Calculated properties

| formula | space group | case | functional | result |
|---|---|---|---|---|
| Ca2MgTeO6 | C2/m, monoclinic | - | SevenNet-0+D3(BJ) (machine-learned potential) | bulk modulus B 130 GPa |
| ZrSnPtSe6 | Cm, monoclinic | - | LDA | calculated Eg 0.6 eV |
| Sn3Pb3S2Se4 | C2 | -1% biaxial strain in the (010) plane | HSE06 | calculated Eg 0.3 eV |
| Hg2SnSiAs4 | I-4, tetragonal | under biaxial strain of +2% in the (001) plane, other dimensions fixed | r²SCAN+rVV10 | strain energy 8.606 meV per atom; avg. in-plane stress (+ = tension) 2.538 GPa |